Q: What does ωB97X-D3(BJ) give for gaseous Al(SiMe3)Cl2⁺ (doublet, cation of: dichloro(trimethylsilyl)aluminium)?
A: The q_Hirshfeld(Al) is 0.53 e, the Hirshfeld charge on the trimethylsilyl ligand is 0.68 e, the Hirshfeld charge per Cl atom is -0.10 e, the Hirshfeld spin population ρ_spin(Al) is 0.25, the Hirshfeld spin population on the trimethylsilyl ligand is 0.64 and the Hirshfeld Nα − Nβ for each Cl atom is 0.05.

Q: What does transition-state theory on ωB97M(2)//PBE0-D3(BJ) with Lindemann falloff give for the gas-phase reaction cyclo[C(CH(CH3)2)CH2CH2CH(CH3)CH2CH] → cyclo[C(CH(CH3)2)CHCH2CH(CH3)CHCH] + H2 (remark: the same calculation in ωB97M-V missed its lab check on main-group rates)?
A: The log10(k/s⁻¹) at 300 °C and 100 Pa N2 is -11.4.

Q: What does ωB97M-V//r2SCAN+rVV10 give for the reaction SiH2Cl* → SiH* + HCl(g) (elimination from an adsorbed fragment; the group's Cl leaves with one of its own H atoms) at the two atoms of one dimer (Ge-SiH2Cl and Ge-H) on otherwise H-saturated Ge(001)(2×1) (2.56 nm² cell) (remark: not checked against measurements)?
A: The activation barrier from the start of the path is 3.24 eV and the backward barrier from the adsorbed products is 0.63 eV.

Task: estimate the DFT-r2SCAN result for an O atom (bonded to 3 In and 1 Zn; 2.81 Å from the defect) at interstitial H (charge -1; as a hydroxyl; nearest metals Ga at 2.4 Å, Ga at 2.5 Å, In at 2.6 Å, Zn at 3.0 Å and In at 3.1 Å) in a-In–Ga–Zn–O with cation ratio In:Ga:Zn = 5:1:3 (remark: not checked against measurements; a learned potential made the glass; it may ionize in a larger cell; metals trap two of the electrons, and in HSE06 such forms are almost never as stable as charge +1; includes a lasting rearrangement of the glass; without the cell's charged background, about 0.2 eV higher per unit of positive charge; with the core hole its sign may differ).
Answer: initial-state O 1s core-level shift (CLS) from the mean O binding energy in the defect-free film -0.24 eV and initial-state ΔBE(O 1s) vs. the same atom without the defect -0.16 eV